Computed values

H-covered Si(001)-2×1, with its top layer of Ge, reaction H* + H* → H2(g) (recombinative desorption; both atoms leave one Ge atom) with both atoms from the first of two neighbouring top atoms that aren't dimerised (GeH-H and GeH-H), 2.36 nm² cell by transition-state theory on HSE06-D3(BJ)//r2SCAN+rVV10 (remark: r2SCAN+rVV10 missed its lab check on barriers) -> log k (base 10, s⁻¹), 400 °C 1.3, log k (base 10, s⁻¹), 600 °C 4.1, log k (base 10, s⁻¹), 800 °C 5.9, log k (base 10, s⁻¹), 1000 °C 7.2
low-cristobalite SiO₂(101) with 4.9 single silanol groups per square nanometre, reaction O-SiH3* + H2O2 → O-SiH2(OH)* + H2O (oxidant's insertion; following O-H* + SiH3(NiPr2) → O-SiH3* + HNiPr2; the grafted Si is bonded to one O of the surface), 1.63 nm² slab cell by transition-state theory on ωB97M-V//r2SCAN+rVV10 with a CCSD(T) cluster correction (remark: not checked against measurements) -> common logarithm of the rate constant in s⁻¹ for going from an intermediate over the barrier at 100 °C -9.4, common logarithm of the rate constant in s⁻¹ for going from an intermediate over the barrier at 200 °C -5.0, common logarithm of the rate constant in s⁻¹ for going from an intermediate over the barrier at 300 °C -2.2, common logarithm of the rate constant in s⁻¹ for going from an intermediate over the barrier at 400 °C -0.2
otherwise clean Si(001)-2×1, reaction GeH3* → GeH2* + H* (decomposition of an adsorbed fragment; the group's H moves to a surface Si atom that is three or more bonds from its site, and its Ge atom bonds to a surface Si atom that is two bonds from its site) at the two atoms of one dimer (Si-GeH3 and Si-H), 2.36 nm² cell by transition-state theory on HSE06-D3(BJ)//r2SCAN+rVV10 (remark: r2SCAN+rVV10 missed its lab check on barriers; a lower path may exist; its electronic state is in doubt; the path was followed in a higher electronic state) -> log k (base 10, s⁻¹), 400 °C 6.8, log k (base 10, s⁻¹), 600 °C 8.2, log k (base 10, s⁻¹), 800 °C 9.1, log k (base 10, s⁻¹), 1000 °C 9.7